Computed values

| compound | symmetry | functional | result |
|---|---|---|---|
| Ba2CuPd3Sb4 | P-4m2 | r2SCAN | occupation n_5s per Sb atom 1.7; DOS-weighted average of E − EF over occupied Sb 5s states -9.43 eV; occupation n_5p per Sb atom 3.8; DOS-weighted average of E − EF over occupied Sb 5p states -2.99 eV |
| In3Sr3Zn8 | Immm | r2SCAN | occupation n_3d per Zn atom 10; DOS-weighted average of E − EF over occupied Zn 3d states -7.44 eV; occupation n_5s per In atom 1.4; DOS-weighted average of E − EF over occupied In 5s states -5.44 eV; occupation n_5p per In atom 2.9; DOS-weighted average of E − EF over occupied In 5p states -2.61 eV |
| FeMgO14P4V | P1 | r²SCAN+U | occupation n_2p per O atom 5.1; mean energy of the filled oxygen 2p states measured from the valence band edge -4.56 eV |
| GaLa2Rh4Sb3 | P-4m2 | r2SCAN | occupation n_4s per Ga atom 1.2; DOS-weighted average of E − EF over occupied Ga 4s states -6.63 eV; occupation n_4p per Ga atom 2.0; DOS-weighted average of E − EF over occupied Ga 4p states -2.95 eV; occupation n_5s per Sb atom 1.4; DOS-weighted average of E − EF over occupied Sb 5s states -10.27 eV |
| Ge2La2Pd5 | P4/mmm | r2SCAN | occupation n_5d per La atom 2.0; DOS-weighted average of E − EF over occupied La 5d states -2.85 eV; occupation n_4f per La atom 0.2; DOS-weighted average of E − EF over occupied La 4f states -2.48 eV; occupation n_4d per Pd atom 9.3; DOS-weighted average of E − EF over occupied Pd 4d states -3.20 eV |
| C11H15ClN4O | P-1 | r²SCAN+rVV10 | occupation n_2p per C atom 2.7; mean energy of the filled carbon 2p states measured from the valence band edge -4.96 eV; occupation n_1s per H atom 0.7; mean energy of the filled hydrogen 1s states measured from the valence band edge -5.20 eV; occupation n_2p per O atom 4.6; mean energy of the filled oxygen 2p states measured from the valence band edge -3.26 eV |
| Ba3Ge2Sn2 | Immm | r2SCAN | occupation n_4s per Ge atom 1.5; DOS-weighted average of E − EF over occupied Ge 4s states -8.58 eV; occupation n_4p per Ge atom 3.2; DOS-weighted average of E − EF over occupied Ge 4p states -2.77 eV |
| Y3Zn3Al2 | Cmcm | r2SCAN | occupation n_4d per Y atom 2.3; DOS-weighted average of E − EF over occupied Y 4d states -1.73 eV; occupation n_3d per Zn atom 9.9; DOS-weighted average of E − EF over occupied Zn 3d states -7.29 eV; occupation n_3p per Al atom 2.9; DOS-weighted average of E − EF over occupied Al 3p states -2.30 eV |
| Mg3Zn2Ga9 | Immm | r2SCAN | occupation n_3d per Zn atom 9.9; DOS-weighted average of E − EF over occupied Zn 3d states -8.05 eV; occupation n_4s per Ga atom 1.2; DOS-weighted average of E − EF over occupied Ga 4s states -6.52 eV; occupation n_4p per Ga atom 2.5; DOS-weighted average of E − EF over occupied Ga 4p states -3.95 eV |
| Ga5Ru6Sc | Immm | r2SCAN | occupation n_4p per Ga atom 2.1; DOS-weighted average of E − EF over occupied Ga 4p states -3.60 eV |
| C2Hf2InTa | P63/mmc | r2SCAN | occupation n_5d per Hf atom 3.0; DOS-weighted average of E − EF over occupied Hf 5d states -3.39 eV; occupation n_5d per Ta atom 3.7; occupation n_5s per In atom 1.1; DOS-weighted average of E − EF over occupied In 5s states -5.69 eV; occupation n_5p per In atom 2.2 |
| PbSe3Tl4 | P4/ncc | r²SCAN+rVV10 | occupation n_4p per Se atom 4.5; mean energy of the filled selenium 4p states measured from the valence band edge -2.38 eV |